crystal & symmetry & case & theory & remark & result \\
\hline
baddeleyite-type HfO$_{2}$ & - & magnesium incorporated on the hafnium sublattice complexed with tungsten incorporated on the hafnium sublattice, defect charge of 0 & r²SCAN & such values missed their lab check & O 1s binding energy shift relative to defect-free bulk in the initial-state approximation (single atom 3.0 Å from the defect centre) -0.36 eV; O 1s binding energy shift relative to defect-free bulk in the initial-state approximation (single atom 3.1 Å from the defect centre) 0.45 eV; O 1s binding energy shift relative to defect-free bulk in the initial-state approximation (single atom 3.3 Å from the defect centre) 0.52 eV; O 1s binding energy shift relative to defect-free bulk in the initial-state approximation (single atom 3.4 Å from the defect centre) -0.50 eV; O 1s binding energy shift relative to defect-free bulk in the initial-state approximation (single atom 3.8 Å from the defect centre) 0.43 eV; O 1s binding energy shift relative to defect-free bulk in the initial-state approximation (single atom 3.9 Å from the defect centre) -0.55 eV \\
(0001) surface of β-Si$_{3}$N$_{4}$ bearing 6.0 NH$_{2}$ and 6.0 NH per square nanometer & - & band of the antisymmetric Mo-Cl stretch of Cl bonded to Mo (mixed with the skeletal bend at Mo bonded to four Cl and N; one mode per cell) at the reacting site before the step N-MoCl4* + NH3 → N-MoCl3(NH2)* + HCl (earlier: MoCl5 binds at N-H and loses Cl as HCl; one surface proton had also moved), 1.5 nm² surface cell & rev-vdW-DF2 & not checked against measurements; less sure, as it couples to atoms that were held & surface-normal component of the infrared intensity per cell 0.6 km/mol \\
the reaction cyclo[CCHCH(O)CHCH]* + O* → cyclo[CCCHCH(O)CH]* + OH* on Ir(100) & - & - & RPBE//rev-vdW-DF2 & - & activation barrier with respect to the separately adsorbed reactants 1.29 eV \\
α-cristobalite SiO$_{2}$(101) at a single-silanol coverage of 4.9 groups/nm² & - & etch step (*O)SiF2(CH3) + H2O(g) → *OH + SiF2(CH3)(OH)(g) (H2O breaking the last Si-O back bond), cell area 1.63 nm² & HSE06-D3(BJ)//r²SCAN+rVV10 & r2SCAN+rVV10 missed its lab check on barriers & E$_{act}$ (adsorbed reactants → TS) 1.60 eV; TS energy relative to isolated reactants 0.95 eV; energy barrier for the back reaction from the adsorbed product complex 1.26 eV \\
wurtzite GaN & P63mc & In on Ga's site next to a vacancy of Ga, charge -1, spin 1, about Cs symmetry, nucleus: Ga with 4 N at 1.87 to 1.97 Å, 3.86 Å from the atom with the most spin & HSE & the isotropic part lacks core polarization & ⁶⁹Ga principal hyperfine coupling constant (smallest in magnitude) -4.10 MHz; gallium-69 hyperfine parameter along the principal axis of second-strongest coupling -4.58 MHz; largest-magnitude principal value of the ⁶⁹Ga hyperfine tensor -4.75 MHz \\
a single Ni adatom on V(110) & - & - & r²SCAN+rVV10 & this method missed its lab check on barriers; the slab's magnetism may be an artefact & ΔE$_{hop}$, easy direction 0.322 eV \\
orthorhombic ordered Mg$_{0.5}$Zn$_{0.5}$O & Pmc2$_{1}$ & interstitial nitrogen atom, alloy with an ordered atomic arrangement & r²SCAN with HSE06 band edges + a polaron self-interaction correction & a lower state may be missing; a charge may not be stable; the host's gap may be too narrow & (+2/+1) defect level above the top of the valence band 0.65 eV; (+2/+1) defect level below the bottom of the conduction band 3.21 eV \\
the gas-phase protolysis SiH(N(CH3)2)3 + HCl → SiCl(N(CH3)2)3 + H2 & - & - & transition-state theory with Eckart tunneling on ωB97M-V//ωB97X-D3(BJ) & this method missed its lab check on rates & log10 of the high-pressure-limit rate constant (cm³ molecule⁻¹ s⁻¹) at 100 °C -29.1; log10 of the high-pressure-limit rate constant (cm³ molecule⁻¹ s⁻¹) at 200 °C -25.7; log10 of the high-pressure-limit rate constant (cm³ molecule⁻¹ s⁻¹) at 300 °C -23.5; log10 of the high-pressure-limit rate constant (cm³ molecule⁻¹ s⁻¹) at 400 °C -21.8 \\
aqueous reaction in which water splits the Si-O bond of the Hf-silicate cluster SiF$_{3}$-OHf(OH)$_{3}$ & - & associative pathway in pure water, 3 extra explicit H2O & PBE0-D3(BJ)/SMD//B3LYP-D4 & this method missed its lab check; the metal has fewer neighbors than in many solids, so may react far more easily than its film; the metal may hold too few waters; forms with a further bridge, which can be much lower, were left out & activation free energy at 25 °C (largest rise from the reactants or any earlier minimum) 48.2 kJ/mol; log₁₀(k$_{TST}$/s⁻¹) per bond (pure H₂O, 25 °C) 4.3 \\
H interstitial defect in a low-density amorphous InGaZnO$_{4}$ network (5.24 g cm⁻³) & - & number of atoms: 168, sample index: 2 & r²SCAN + transition-state theory & a learned potential made the glass; the activation energy is too high, to judge by measurements & activation energy of the defect's diffusivity at charge +1, 100 to 400 °C 0.83 eV \\
the gas-phase reaction W(O)Me4 → W(O)Me3 + Me & - & - & ωB97M-V//PBE0-D3(BJ) & - & free energy change ΔG for the reaction at 700 K, 1 bar 66 kJ/mol \\
H$_{2}$O$_{2}$/NH$_{3}$ oxidation of the Ge-H bond in the germanium cluster model Ge(GeH$_{3}$)$_{3}$-H, in water & - & 3 extra explicit H2O, preassociated etchant at 1 mol/L, concerted oxidation & ωB97M-V/C-PCM//B3LYP-D4 & this method missed its lab check; probably too high, as this functional overestimates saddles with a long O-O bond; ωB97M-V's barriers for Ge and SiGe are far above those from measured etch rates & activation free energy at 25 °C (largest rise from the reactants or any earlier minimum) 170.7 kJ/mol; per-bond log10 TST rate (rate in s⁻¹) for 1 M preassociated etchant at T = 25 °C -17.1 \\
amorphous gallium zinc oxide with an atomic Ga:Zn ratio of 1:1 & - & O atom (bonded to 2 Ga and 1 Zn; 3.16 Å from the defect) at an O vacancy with one H 2.2 Å away (charge -1; as H on metal; the missing O was bonded to 1 Ga and 3 Zn; the metals nearest to the vacant site are Zn at 1.5 Å, Zn at 1.9 Å, Zn at 2.1 Å, Ga at 2.3 Å and Ga at 3.4 Å) & LAK on r²SCAN geometries & such values missed their lab check; a learned potential made the glass; the structure isn't a minimum in HSE06; metals trap two of the electrons & oxygen-17 quadrupolar coupling C_Q -5.01 MHz \\
h-BN & P6$_{3}$/mmc & boron on the nitrogen site, total spin moment of 0 μB in the 0 charge state and 1 μB in the -1 charge state & r²SCAN & such energies were too low in their lab check & vertical emission energy for radiative electron capture at charge state 0 1.68 eV; vertical optical ionization energy, electron to the conduction band, initial charge state -1 2.44 eV; vertical emission energy for radiative hole capture at charge state -1 2.34 eV; vertical photoionization energy for hole emission from charge state 0 3.10 eV \\
trigonal Ta$_{2}$N & P$\bar{3}$1m & rhodium incorporated on the tantalum sublattice, chemical-potential range limited by precipitation of the pure elements or by vacancies forming spontaneously, without other compounds as competing phases & PBEsol on r²SCAN geometries & not checked against measurements & solution energy of Rh under Ta-rich conditions, relative to bulk Rh 2.22 eV; solution energy of Rh under N-rich conditions, relative to bulk Rh 0.64 eV \\
aqueous [Hf(C6H4O2)2(OH)2]²⁻ & - & distorted octahedral, singlet, ligand bound by 4 phenolic O; ligand, in any protonation state: catecholate & ωB97M-V/SMD//B3LYP-D4 with no outer waters & - & E(HOMO) -7.250 eV; lowest unoccupied MO energy (orbital may be spatially diffuse) 0.908 eV; continuum solvation energy -717.8 kJ/mol; electric dipole moment μ (centre-of-mass origin) 3.38 D \\
amorphous In-Ga-Zn-O (In:Ga:Zn = 1:4:1) & - & Zn atom (bonded to 4 O; 3.65 Å from the defect) at an O vacancy holding two H (charge +2; as one H on metal and a hydroxyl; the missing O was bonded to 1 In, 1 Ga and 1 Zn; nearest metals Ga at 2.1 Å, Zn at 2.2 Å, In at 2.7 Å, Ga at 2.8 Å and Zn at 3.1 Å) & HSE06 on r²SCAN geometries & such values missed their lab check; a learned potential made the glass & C_Q (e²qQ/h) of ⁶⁷Zn 22.5 MHz \\
hydroxylated monoclinic ZrO$_{2}$($\bar{1}$11) at a bridging-OH density of 4.5 nm⁻² & - & ordered monolayer of the aminosilane C10H17NSi (O-H* + R-SiMe2(NMe2) → O-SiMe2R* + HNMe2, R = phenyl), areal density 2.25 nm⁻², 1-molecule supercell & rev-vdW-DF2 & - & average number of bonds formed with the substrate 1 per molecule; adsorbate silicon to surface oxygen bond length 1.67 Å \\
Al(CH$_{3}$CH(CH$_{2}$)CH$_{3}$)3* → Al(CH$_{3}$CH(CH$_{2}$)CH$_{3}$)2* + CH$_{3}$CH(CH$_{2}$)CH$_{3}$* at the Al-terminated Ni$_{2}$Al$_{3}$ (10$\bar{1}$1) surface & - & - & harmonic transition-state theory on r²SCAN+rVV10//rev-vdW-DF2 & the same calculation in rev-vdW-DF2 missed its lab check on barriers & decadic logarithm of the forward rate coefficient in s⁻¹ at 200 °C 12.1; decadic logarithm of the forward rate coefficient in s⁻¹ at 300 °C 12.3; decadic logarithm of the forward rate coefficient in s⁻¹ at 400 °C 12.3; log₁₀(k_−1/s⁻¹), reverse step, per site with θ = 1 for each reacting adsorbate, T = 300 °C 3.5; log10 of the reactive sticking probability at 300 °C 0.0 \\
surface reaction HN(CH$_{3}$)$_{2}$_ads → N(CH$_{3}$)$_{2}$_ads + H_ads on single-crystal Pt(111) & - & - & harmonic transition-state theory on r²SCAN+rVV10//rev-vdW-DF2 & the same calculation in rev-vdW-DF2 missed its lab check on barriers & decadic logarithm of the forward rate coefficient in s⁻¹ at 200 °C 2.0; decadic logarithm of the forward rate coefficient in s⁻¹ at 300 °C 4.0; decadic logarithm of the forward rate coefficient in s⁻¹ at 400 °C 5.4; log₁₀(k_−1/s⁻¹), reverse step, per site with θ = 1 for each reacting adsorbate, T = 300 °C 7.4; log10 of the reactive sticking probability at 300 °C 0.0 \\
m-HfO$_{2}$(001) on a-SiO$_{2}$ & - & O vacancy (charge 0; 1.9 Å into the amorphous SiO2 from the interface; nearest its centre are Si at 1.4 Å, Si at 1.4 Å and O at 2.4 Å) in a stack & PBEsol on HSE06 geometries & atoms' shifts narrowly missed their lab check; one small model of the interface & initial-state O 1s XPS shift produced by the defect at a single atomic site 2.8 Å from its center -0.05 eV; initial-state O 1s XPS shift produced by the defect at a single atomic site 3.1 Å from its center 0.01 eV; initial-state O 1s XPS shift produced by the defect at a single atomic site 3.4 Å from its center -0.07 eV; initial-state Si 2p XPS shift produced by the defect at a single atomic site 3.5 Å from its center 0.04 eV; initial-state O 1s XPS shift produced by the defect at a single atomic site 3.6 Å from its center 0.04 eV; initial-state Hf 4f XPS shift produced by the defect at a single atomic site 3.6 Å from its center -0.04 eV \\
gaseous Pt(HCOO)F5 & - & - & r²SCAN-D4//ωB97X-D3(BJ) & the singlet is spin-contaminated, so the true gap may be twice this; strong spin-orbit coupling is left out & S–T gap (E$_{singlet}$ − E$_{triplet}$) 13.5 kJ/mol \\
breaking of the Si-Ge bond in a cluster model of SiGe, SiF$_{3}$-Ge(SiH$_{3}$)$_{3}$, on reaction with F⁻ in the aqueous phase & - & microsolvated by 3 extra waters, 1 mol/L etchant, associative route & ωB97M-V/C-PCM//B3LYP-D4 & this method missed its lab check; no saddle was found, so a constrained structure stands in for it & ΔG of TS1 for Si-F bond formation at 25 °C with respect to the separate reactants 36.2 kJ/mol \\
the reaction Co(acac)* → Co* + acac* on Co/Si-terminated CoSi2(110) & - & acac: acetylacetonate & optB88-vdW//rev-vdW-DF2 & this method puts whole depositions too far uphill & ΔE of reaction with adsorbates at infinite separation -0.75 eV \\
amorphous gallium zinc oxide with an atomic Ga:Zn ratio of 1:2 & - & Zn atom (neighbours O at 1.92, 2.01 and 2.02 Å; H at 1.74 Å; nearest metal Zn at 2.60 Å; 1.74 Å from the defect) at an O vacancy holding one H (charge -1; as H on metal; the missing O was bonded to 1 Ga and 3 Zn; nearest metals Zn at 1.3 Å, Ga at 1.7 Å, Zn at 2.0 Å, Zn at 2.1 Å and Zn at 3.2 Å) & LAK on r²SCAN geometries & such values missed their lab check; a learned potential made the glass; it may ionize in a larger cell; metals trap two of the electrons, and in HSE06 such forms are almost never as stable as charge +1 & C_Q (e²qQ/h) of ⁶⁷Zn -17.9 MHz; electric field gradient asymmetry parameter 0.89 \\
GeSe$_{2}$ in the amorphous state & - & reaction Se-Se + H2 → Se-H + H-Se of one molecule with one Se-Se bond, representative site, Se–Se bond 2.34 Å, attacked Se bound to 1 Se and 1 Ge, leaving Se bound to 1 Se and 1 Ge at 102° to the bond & transition-state theory on r²SCAN+rVV10 & not checked against measurements; a learned potential made the glass; other bonds change too; no tunnelling or back reaction & common logarithm of the preexponential factor A in s⁻¹ (T = 25 °C, zero-point contribution included) 13.0; log10(k/s⁻¹) at 400 °C, with the molecule already next to the bond -1.1; lg r at 400 °C (reaction frequency r per bond in s⁻¹, gas uptake equilibrated at 1 bar) -8.0; common logarithm of the preexponential factor A in s⁻¹ (T = 400 °C, zero-point contribution included) 12.6; log10(k/s⁻¹) at 900 °C, with the molecule already next to the bond 4.6; lg r at 900 °C (reaction frequency r per bond in s⁻¹, gas uptake equilibrated at 1 bar) -1.6 \\
reaction Ti(CH3CH(CH3)O)4* → Ti(CH3CH(CH2)O)(CH3CH(CH3)O)3* + H* on Si/Ti-terminated Ti5Si3(0001) & - & - & harmonic transition-state theory on rev-vdW-DF2 & this method missed its lab check on barriers; the program warned about an electronic state & decadic logarithm of the forward rate coefficient in s⁻¹ at 200 °C 5.7; decadic logarithm of the forward rate coefficient in s⁻¹ at 300 °C 6.8; decadic logarithm of the forward rate coefficient in s⁻¹ at 400 °C 7.7; log₁₀(k_−1/s⁻¹), reverse step, per site with θ = 1 for each reacting adsorbate, T = 300 °C -4.9; log10 of the reactive sticking probability at 300 °C 0.0 \\
Mo & Im$\bar{3}$m & ordered alloy formed by replacing 1 out of every 16 Mo atoms with Se, charge-neutral Mo$_{15}$Se cell with Pm-3m symmetry, uniaxial tensile loading along [100], all other stress components relaxed to zero & r²SCAN & - & bond length d of the most stretched Mo–Mo pair at a tensile strain of 0% 3.163 Å; bond length d of the most stretched Mo–Mo pair at a tensile strain of 1% 3.197 Å; bond length d of the most stretched Mo–Mo pair at a tensile strain of 2.5% 3.248 Å; bond length d of the most stretched Mo–Mo pair at a tensile strain of 5% 3.332 Å; bond length d of the most stretched Mo–Mo pair at a tensile strain of 7.5% 3.415 Å; bond length d of the most stretched Mo–Mo pair at a tensile strain of 10% 3.500 Å \\
zirconium adatom on tantalum (110) & - & - & transition-state theory on RPBE with r²SCAN+rVV10's prefactor & the same calculation in r2SCAN+rVV10 missed its lab check on barriers & rate constant k$_{hop}$(25 °C) per path, easiest direction 3.1e+07 s⁻¹; rate constant k$_{hop}$(100 °C) per path, easiest direction 2.8e+08 s⁻¹; rate constant k$_{hop}$(250 °C) per path, easiest direction 3.6e+09 s⁻¹; rate constant k$_{hop}$(400 °C) per path, easiest direction 1.5e+10 s⁻¹ \\
amorphous In-Ga-Zn-O (In:Ga:Zn = 5:1:3) & - & O atom (bonded to 2 In and 2 Zn; 2.65 Å from the defect) at interstitial H (charge -1; as H on metal; nearest metals In at 2.0 Å, In at 2.0 Å, Zn at 2.6 Å, Zn at 3.0 Å and Ga at 3.2 Å) & HSE06 on r²SCAN geometries & such values missed their lab check; a learned potential made the glass; usually not the lowest form at this charge & oxygen-17 quadrupolar coupling C_Q -0.85 MHz \\
SnF4(001) & - & reaction Sn* + 4 F* + 2 Hdmae(g) → Sn vacancy + SnF2(dmae)2(g) + 2 HF(g) (dmae = 2-dimethylaminoethoxide) at a top Sn atom (originally bonded to 6 F), 1.65 nm² cell & rev-vdW-DF2//r²SCAN+rVV10 & r2SCAN+rVV10 missed its lab check on which materials etch & overall ΔE per removed atom 2.13 eV \\
C & Fd-3m & Sn on C's site next to interstitial H, charge +1, nearly C3v symmetry, atom: the defect's H, with 1 C as neighbours & r²SCAN & - & Einstein frequency along the stiffest axis (all other atoms fixed) 3216 cm⁻¹; Einstein wavenumber along the intermediate principal axis (all other atoms fixed) 1351 cm⁻¹; lowest principal Einstein frequency of the atom with the rest of the lattice held fixed 1301 cm⁻¹ \\